{"compound": "amorphous form of InGaZnO4", "system": "Ga atom (bonded to 4 O; 3.83 Å from the defect) at an O vacancy (charge +2; the missing O was bonded to 2 Ga and 1 Zn; nearest metals Ga at 2.3 Å, Zn at 2.6 Å, Ga at 3.0 Å, Ga at 3.4 Å and Zn at 3.4 Å)", "method": "DFT-r2SCAN", "remark": "not checked against measurements; a learned potential made the glass; without the cell's charged background, about 0.2 eV higher per unit of positive charge; with the core hole its sign may differ", "initial-state gallium 1s core-electron binding energy minus its mean value in the film without defects [eV]": 0.37, "Ga 1s binding energy shift without final-state effects, relative to the same atom in the absence of the defect [eV]": -0.03}